Computed values

Compound  Space group  System  Method  Remark  Result
bare Mo(110) slab  -  tetrakis(dimethylamido)hafnium adsorbed on a full inhibitor layer of pyridine (bound by pyridine → C5H4N* + ½ H2; 4.6 per nm²), 1.54 nm² cell  r2SCAN+rVV10  not checked against measurements  molecular ΔE$_{ads}$ (negative for binding) -0.70 eV
WCl$_2$(OH) + Cl⁻ channel of DEA to gaseous WCl$_3$(OH)  -  -  PBE0-D3(BJ)//ωB97X-D3(BJ)  not checked against measurements  0 K thermochemical threshold energy 0.25 eV
two-layer PtS$_2$ in antiparallel alignment with one layer translated half the way from AbC AcB to AbC BaC stacking  -  under a vertical pressure of 1 GPa, sites lettered from the bottom, anions in capitals  LDA  not checked against measurements  energy (enthalpy) measured from the AbC AcB registry 39.34 meV per unit cell; perpendicular distance between facing atomic planes of neighbouring layers 2.662 Å
GaP  F-43m  (110) surface, 19.3 Å slab, relaxed in the 1×1 cell, cut between atomic planes 1.93 Å apart, with Ga and P outermost on both sides, for the outermost P atom  r²SCAN  -  outward displacement from the ideal bulk position 0.20 Å; lateral displacement relative to the bulk-terminated position 0.13 Å; Bader charge -0.79 e; shortest P-Ga interatomic distance 2.317 Å
wurtzite Al0.67Sc0.33N with Ca on 4.17% of the cation sites and Si on 4.17% of the cation sites  -  stress-free, one quasi-random Al28Sc16Si2Ca2N48 cell, lowest unconstrained path found for polarization reversal in 48 formula units  LDA  not checked against measurements  ferroelectric switching barrier 58.2 meV per formula unit
bare α-Al2O3(0001)  -  surface Al atom (bonded to 3 O, and to O of the adsorbate; 0.4 Å above the adsorbate-free surface's top heavy atom) beside intact adsorbed AlMe2(OiPr), coverage 0.73 per nm²  PBEsol ΔSCF on r2SCAN+rVV10 geometries  its lab check passed, but had no case like this; at best metastable, as a reacted form is lower  ΔBE(Al 2p3/2) vs. the substrate peak 0.27 eV
ZrCl$_4$/α-cristobalite SiO$_2$(101), single-silanol density 4.9 nm⁻²  -  coverage 0.61 per nm², intact  r2SCAN+rVV10  this method missed its lab check  electronic adsorption energy ΔE$_{ads}$, exothermic negative -1.07 eV
gaseous PBr2  -  name: phosphorus dibromide  ωB97M-V//ωB97X-D3(BJ)  -  cation energy change on optimisation from the neutral molecule's geometry -0.17 eV; E(anion//anion) − E(anion//neutral) -0.20 eV
monoclinic (P21/c) ZrO2 with Sn on 18.8% of the cation sites  -  stress-free, one quasi-random Zr26Sn6O64 cell  LDA  not checked against measurements  total energy difference with respect to the polar Pca2_1 polymorph -24.5 meV per formula unit
coherent epitaxial Os film on Mo(100)  -  -  RPBE  the same calculation in r2SCAN+rVV10 missed its lab check on wetting  incremental formation energy per atom of layer 1 vs. unstrained bulk metal (negative values indicate wetting) 0.00 eV; ΔE per atom for adding monolayer 2 from unstrained bulk metal 1.08 eV; ΔE per atom for adding monolayer 3 from unstrained bulk metal 0.82 eV; formation energy of the first monolayer per unit area, from the bulk metal and the bare substrate 0.01 J/m²; energy released per atom on forming the first monolayer from free gas-phase atoms (positive if exothermic) 7.59 eV; subsurface burial energy of the first monolayer, per atom (negative if burial is favored) 0.39 eV
gaseous trimethylantimony (SbMe3)  -  Sb atom (bonded to 3 C), isolated molecule  RPBE ΔSCF on r2SCAN+rVV10 geometries  its lab check passed, but lacked some of these elements; its calibration, in a metal, may not carry over  Sb 3d5/2 CEBE (vs. vacuum, calibrated to one measured line) 534.33 eV
hcp Co  P63/mmc  Sn on Co's site next to a vacancy of Co, in the lowest form on its migration path  RPBE  a rival form or path lies close; this method missed its lab check  Ω$_{rel}$ 5.8 Å3